Simulation summary

HSEsol run on orthorhombic trinickel aluminide in Pmmn, no. 59, (001) slab, film thickness 4.3 Å finished: work function φ = 4.88 eV
HSE06 run on Rh2Ge, (100) film, about 11 Å thick finished: work function φ = 4.56 eV
HSE06 run on tetragonal Ag7 Cu3 in P4mm, no. 99, (110) slab, film thickness 4.0 Å finished: work function φ = 4.22 eV
r²SCAN run on rhombohedral Cr1 N4 Ti3 in R-3m, no. 166, (11-20) slab, film thickness 5.9 Å (remark: doubtful) finished: work function φ = 3.61 eV
HSE12s run on indium(I) selenide, thin film exposing the (001) face, ~9 Å thick, outermost In replaced by Li finished: work function φ = 2.53 eV
HSE06 run on tetragonal Ag1 Au8 in I4/mmm, no. 139, (110) slab, film thickness 6.1 Å (remark: doubtful) finished: work function φ = 4.93 eV
r²SCAN run on Hf5Pd3 in P4/mmm, (110) surface, 11.4 Å film finished: work function φ = 3.85 eV
HISS run on tetragonal Cu2 La1 P2 in I4/mmm, no. 139, (101) slab, film thickness 11.0 Å finished: work function φ = 5.08 eV
r²SCAN run on As1 Ir1 Sb1, thin film exposing the (001) face, roughly 9 angstroms thick, using the ordered phase's crystallographic axes, outermost arsenic atoms replaced by phosphorus finished: work function φ = 4.80 eV
r²SCAN+D3(BJ) run on hexagonal C2 Ge1 Hf4 Si1 in P-6m2, no. 187, (11-20) slab, film thickness 6.5 Å (remark: doubtful: this method may have relaxed the cell to another structure than the given one) finished: work function φ = 3.42 eV
HSE06 run on tetragonal Au2 Ga1 La1 Sn1 in P4/nmm, no. 129, (100) slab, film thickness 4.5 Å finished: work function φ = 3.64 eV
r²SCAN run on orthorhombic In2 Ir1 Sr1 in Cmcm, no. 63, (001) slab, film thickness 12.1 Å finished: work function φ = 3.82 eV
N12 run on cubic Ta1 Ti1 W2 in F-43m, no. 216, (110) slab, film thickness 11.2 Å finished: work function φ = 4.37 eV
GGA-PBEsol run on rhombohedral chromium diboride in R-3m, no. 166, (11-20) slab, film thickness 5.8 Å finished: work function φ = 5.10 eV; vs observed: CrB2 (P6/mmm): work function = 3.1 eV (thermionic emission)
HSE06 run on orthorhombic Al3 Pt1 in Pnma, no. 62, (100) slab, film thickness 3.4 Å finished: work function φ = 4.64 eV
LDA run on Ta2Te3 in P21/m, sheet, 2 layers finished: work function φ = 4.49 eV